r2SCAN shifted to the HSE06 gap predicts that Rb2U3RuO12 in R-3m, No. 166 has a n(E ⊥ c) at 589 nm of 2.26 and an index of refraction along c at a wavelength of 589 nm of 2.43. r2SCAN+U shifted to the HSE06 gap gives Cu2Fe5(PO4)6 in P-1 a refractive index at 589 nm at 40° to the c axis of 1.79, a refractive index at 589 nm nearly normal to the ac plane of 1.95 and a refractive index n at 22° from [100] (λ = 589 nm) of 2.01. r2SCAN+U+rVV10 shifted to the HSE06 gap gives TlMnVCl6 in C2, No. 5 a refractive index n at 37° from [100] (λ = 589 nm) of 1.92, a refractive index n along [010] at λ = 589 nm of 1.96 and a refractive index at 589 nm at 37° to the c axis of 2.03. r2SCAN+rVV10 shifted to the HSE06 gap predicts that K2GeSe3 in P-1, No. 2 has a refractive index n at 22° from [100] (λ = 589 nm) of 2.18, a refractive index at 589 nm in a direction 37° from the b axis of 2.29 and a refractive index at 589 nm at 43° to the c axis of 2.30.